Calculated properties

Crystal; Space group; Case; Method; Remark; Result; measured
rhombohedral tricalcium silicate; -; neutral v_Ca center (site 1 of 3), 27-atom simulation cell, with respect to the elemental phases; revPBE; doubtful: it includes the strain energy of another functional's geometry; formation energy 7.54 eV; -
TiSnSe4; #156; Cr_Sn center, on 1 of 4 sublattice sites; PBE+rVV10L+U; doubtful: the moment doesn't fit the electron count, so bands are partly filled on this k-mesh; "net spin moment of the cell 2.554 μB; largest spin moment on one atom 3.231 μB"; -
InGa3TeSe3; #1; Ge_Ga center (site 5 of 6), on 1 of 12 sublattice sites; revTPSS; doubtful; "net spin moment of the cell 0.002 μB; largest spin moment on one atom 0.000 μB"; -
Pt; Fm-3m; (001) surface, 4.0 Å film; GGA-PBE; -; surface energy 1.86 J/m²; Pt (Fm-3m): mean surface energy = 2.28 J/m² (solid at melting point)